Computed values

| Formula | Space group | Functional | Result |
|---|---|---|---|
| ThAs | Fm-3m | r2SCAN+rVV10 | ⟨V$_{Bader}$⟩(Th) 23.6 Å3; ⟨V$_{Bader}$⟩(As) 30.1 Å3 |
| CsTc2F11 | Ibam | r²SCAN | ⟨V$_{Bader}$⟩(Cs) 37.4 Å3; ⟨V$_{Bader}$⟩(Tc) 9.3 Å3; ⟨V$_{Bader}$⟩(F) 16.2 Å3 |